Simulation summary

When Zr2ON2 [P1] is calculated with r²SCAN shifted to the HSE06 gap, the refractive index at 589 nm for light polarized at 13° to b is 2.67, the RI at 589 nm (vibration direction 26° from a) is 2.69 and the n(589 nm) at 36° from c is 2.71.

When the 119Sn Mössbauer spectrum of ScRh4Sn3 [I4/mmm] is calculated with r²SCAN, the mean IS (vs. CaSnO3 or SnO2) is 1.42 mm/s.

When SnZnAu4La2 [P-3m1, no. 164] is calculated with r²SCAN, the R(450 nm) is 45 %, the R(550 nm) is 53 %, the R(633 nm) is 52 % and the R(650 nm) is 53 %.

We ran r²SCAN on Zn5CuSc2 [Cmcm, no. 63] and found that its avg. Bader charge (Sc) is 1.57 e, its avg. Bader charge (Cu) is -0.96 e and its avg. Bader charge (Zn) is -0.44 e.

We ran r²SCAN+rVV10 on MgSb [Pbca, no. 61] and found that its B/G is 2.12, its longitudinal wave velocity is 4.01 km s⁻¹, its shear-wave speed cs is 2.16 km s⁻¹, its mean sound speed is 2.41 km s⁻¹, its θ_Debye is 235 K and its amorphous limit of the lattice thermal conductivity is 0.50 W/(m K).

When Np2CrTl3Te6 [C2/m, no. 12] is calculated with r²SCAN+rVV10, the size of the spin moment per chromium atom with spin-orbit interaction included is 3.44 Bohr magnetons, the size of the spin moment per neptunium atom with spin-orbit interaction included is 3.63 Bohr magnetons and the net spin moment μS from a spin-orbit calculation is 10.78 μB per formula unit.

When Pa6CCl15 [I4mm, no. 107] is calculated with r²SCAN+rVV10, the in-plane electron effective mass m*ab is 19 m₀ and the electron effective mass along c is 29 m₀.

We ran r²SCAN on ZrYSi [P4/nmm, no. 129] and found that its density of states at the Fermi level is 0.71 per eV per atom.

When Sc4Ru3Ge [R-3m] is calculated with r²SCAN, the ħω_p is 3.94 eV, the rms electron group velocity at EF is 4.80 ×10⁵ m/s, the ρ0 × λ is 16.0 ×10⁻¹⁶ Ω m², the min. plasma freq. is 3.68 eV, the ωp,max is 4.06 eV and the ρλ product along the best axis is 15.1 ×10⁻¹⁶ Ω m².

When CaTiP2O8 [C2/m, no. 12] is calculated with r²SCAN, the heat of formation is -2.9 eV atom⁻¹.

We ran r²SCAN on CaNiGe [P4/nmm] and found that its heat of formation is -0.6 eV atom⁻¹.

We ran r²SCAN+U on Co2O3F [Cmcm, no. 63] and found that its avg. Bader charge (Co) is 1.69 e, its avg. Bader charge (O) is -0.90 e and its avg. Bader charge (F) is -0.69 e.